r2SCAN gives Ga3Al3AsSb5 in #1 a calculated largest spacing between adjacent energy levels near the Fermi level of 0.242 eV and a calculated gap between the highest occupied and lowest unoccupied levels of 0.242 eV.

PBEsol gives a P-on-Se substitution (P_Se) (site 1 of 2) in Cd3Se2Te in #4 (1 in 8) a calculated largest spacing between adjacent energy levels near the Fermi level of 0.361 eV and a calculated gap between the highest occupied and lowest unoccupied levels of 0.000 eV.